We ran harmonic transition-state theory on RPBE//rev-vdW-DF2 on the reaction Ir(C2H4)2(Cp)* → Ir(C2H4)(Cp)* + C2H4* on Ir(211) precovered with 4.4 CO per nm² (1.82 nm² cell) (remark: an adsorbate's ring lies on the surface, and has nearly left its metal; the barrier may be far too high, as the path may not begin at the reactant's lowest pose) and found that its decadic logarithm of the forward rate coefficient in s⁻¹ at 200 °C is -1.4, its decadic logarithm of the forward rate coefficient in s⁻¹ at 300 °C is 0.9, its decadic logarithm of the forward rate coefficient in s⁻¹ at 400 °C is 2.5 and its base-10 logarithm of the per-site reverse rate constant in s⁻¹ at 300 °C and unit coverages is -9.0.
We ran harmonic transition-state theory on RPBE//rev-vdW-DF2 on the dissociation of adsorbed CH$_{3}$ into adsorbed CH$_{2}$ and H on Ru(10$\bar{1}$5) with 7.4 preadsorbed CH$_{3}$ per nm² (1.35 nm² cell) and found that its decadic logarithm of the forward rate coefficient in s⁻¹ at 200 °C is 9.1, its decadic logarithm of the forward rate coefficient in s⁻¹ at 300 °C is 9.8, its decadic logarithm of the forward rate coefficient in s⁻¹ at 400 °C is 10.3 and its base-10 logarithm of the per-site reverse rate constant in s⁻¹ at 300 °C and unit coverages is 7.6.
We ran harmonic transition-state theory on optB88-vdW//rev-vdW-DF2 on the reaction Rh(acac)(CO)2* → Rh(acac)(CO)* + CO* on Rh(111) precovered with 3.8 CO per nm² (1.57 nm² cell, acac: acetylacetonate) (remark: the same calculation in rev-vdW-DF2 missed its lab check on clean surfaces' barriers; may be too fast, as any rise to the separated fragments isn't counted) and found that its decadic logarithm of the forward rate coefficient in s⁻¹ at 200 °C is 9.7, its decadic logarithm of the forward rate coefficient in s⁻¹ at 300 °C is 10.2, its decadic logarithm of the forward rate coefficient in s⁻¹ at 400 °C is 10.6 and its common logarithm of the reaction probability per surface collision from the gas phase at 300 °C, layer blocking not included is 0.0.